When Y3Ni8In [R3m] is calculated with r2SCAN, the formation energy per atom is -0.36 eV per atom.
We ran r2SCAN+rVV10 on PdH2Br6 [#15] and found that its formation energy per atom is -0.15 eV per atom.
When Nb4Mo3Mn [P4/mmm] is calculated with r2SCAN, the formation energy per atom is -0.07 eV per atom.
When PmAgCr2O8 [#119] is calculated with r2SCAN, the formation energy per atom is -2.10 eV per atom.
When CoNiSi4 [#166] is calculated with r2SCAN, the formation energy per atom is -0.42 eV per atom.
When ScNiGa3 [#62] is calculated with r2SCAN, the formation energy per atom is -0.55 eV per atom.
We ran r2SCAN+rVV10 on Tl2SrNpBr8 [#10] and found that its formation energy per atom is -1.55 eV per atom.
When SrCa2Zn9 [#166] is calculated with r2SCAN, the formation energy per atom is -0.27 eV per atom.
We ran r2SCAN on Y2AuIn8 [#123] and found that its formation energy per atom is -0.43 eV per atom.
When TlBa2LaO5 [#36] is calculated with r2SCAN, the formation energy per atom is -2.50 eV per atom.
When KYMgTe3 [Cmcm] is calculated with r2SCAN+rVV10, the formation energy per atom is -1.42 eV per atom.
When AgCrSe2 [#164] is calculated with r2SCAN, the formation energy per atom is -0.56 eV per atom.
When Zr3PdAu2Al3 [P-62m] is calculated with r2SCAN, the formation energy per atom is -0.78 eV per atom.
When AgAu4Ge [#38] is calculated with r2SCAN, the formation energy per atom is 0.06 eV per atom.
When CeCl2F [#15] is calculated with r2SCAN+U, the formation energy per atom is -3.30 eV per atom.
We ran r2SCAN on double perovskite Sr2YbIrO6 and found that its formation energy per atom is -2.52 eV per atom.
When Cs2TaCl6 [#225] is calculated with r2SCAN+rVV10, the formation energy per atom is -2.04 eV per atom. Experimentally, it has a formation enthalpy of -1711 kJ/mol (single crystal, 298 K).
When Hf6Rh5Ir [#71] is calculated with r2SCAN, the formation energy per atom is -0.90 eV per atom.
When RbPdScCl6 [#149] is calculated with r2SCAN+rVV10, the formation energy per atom is -1.84 eV per atom.
We ran r2SCAN+rVV10 on RbIn3S5 [#10] and found that its formation energy per atom is -0.97 eV per atom.
When Ag2GaAl6 [#71] is calculated with r2SCAN, the formation energy per atom is 0.07 eV per atom.
When RaGdFe2O5 [#123] is calculated with r2SCAN+U, the formation energy per atom is -2.52 eV per atom.
When AgGeBO4 [#82] is calculated with r2SCAN, the formation energy per atom is -1.70 eV per atom.
We ran r2SCAN on V2RhGa [#123] and found that its formation energy per atom is -0.40 eV per atom.